aqueous [Cu(C2H8N2)2]⁺ ion, tetrahedral, singlet, ligand bound by 4 amine N; ligand, in any protonation state: ethylenediamine / B3LYP-D4/C-PCM with 12 explicit outer waters / mean length of the Cu–N bonds to the ligand's amine donors: 2.135 Å / number of H-bonds donated to outer-shell waters: 2 / number of hydrogen bonds donated to the solute by outer-shell water molecules: 0.00